Computed values

Compound	System	Method	Largest spin moment on one atom [μB]
MnNaSi2O6 clinopyroxene	alternating spin-up and spin-down (001) planes	LAK	3.703